| Formula | Symmetry | Case | Method | Typical spacing from one tantalum atom to the closest other tantalum atom [Å] | Typical shortest Ta–Rh distance for each Ta atom [Å] | Typical spacing from one rhodium atom to the closest other rhodium atom [Å] |
|---|---|---|---|---|---|---|
| cubic Rh (rhodium metal) | Fm-3m, #225 | randomly placed Ta atoms on Rh sites, 12.0 defects per 100 lattice sites | DFT-PBEsol | 2.95 | 2.60 | 2.66 |